{"formula": "hexagonal CeB2", "sg": "No. 191", "xc": "r2SCAN meta-GGA", "D_calc [g/cm^3]": 7.25, "cohesive energy of the solid [eV per atom]": 5.98, "DOS at the Fermi level [per eV per atom]": 0.61}
{"formula": "triclinic Pb3Rb4P4S15", "sg": "No. 1", "xc": "DFT (PBEsol)", "D_calc [g/cm^3]": 3.65}
{"formula": "trigonal MoVNaCl6", "sg": "No. 149", "xc": "DFT (PBE)", "D_calc [g/cm^3]": 2.64, "ΔE vs. competing phases [meV atom⁻¹]": 79, "cohesive energy of the solid [eV per atom]": 3.62}
{"formula": "tetragonal PdNaPS4", "sg": "No. 140", "xc": "DFT (PBE)", "D_calc [g/cm^3]": 2.74, "ΔE vs. competing phases [meV atom⁻¹]": -25, "cohesive energy of the solid [eV per atom]": 3.51}
{"formula": "KFe3O6", "sg": "C2/m", "xc": "r²SCAN+U", "D_calc [g/cm^3]": 3.48, "ΔE vs. competing phases [meV atom⁻¹]": 100}
{"formula": "Rb2NaRhF6", "sg": "Fm-3m", "xc": "r2SCAN meta-GGA", "D_calc [g/cm^3]": 4.49, "ΔE vs. competing phases [meV atom⁻¹]": -67, "cohesive energy of the solid [eV per atom]": 3.99, "measured": "density 4.42 g/cm³ (elpasolite, powder)"}
{"formula": "rhombohedral ErKO2", "sg": "No. 166", "xc": "r2SCAN meta-GGA", "D_calc [g/cm^3]": 6.37, "ΔE vs. competing phases [meV atom⁻¹]": -156, "measured": "density 6.25 g/cm³ (α-NaFeO2 type, X-ray density)"}
{"formula": "tetragonal Cu3K4F8", "sg": "No. 139", "xc": "r2SCAN meta-GGA", "D_calc [g/cm^3]": 3.31, "ΔE vs. competing phases [meV atom⁻¹]": 103, "cohesive energy of the solid [eV per atom]": 3.76}